First-principles data

1. interstitial C near the interface between nitrided SiO<sub>2</sub> and the polar faces of 4H-SiC, 1.2 Å into the amorphous SiO2 from interface 1, the Si face, (0001), of 4H-SiC against nitrided SiO2, bonded to 1 C + 1 H at charge +2, bonded to 1 C + 1 H + 2 Si at charge -2: HISS (remark: one site in one model; the defect moves or rebonds away from this site; the same calculation in HSE06 missed its lab check) effective correlation energy U for defect charge q = 0 2.17 eV, effective correlation energy U for defect charge q = -1 0.04 eV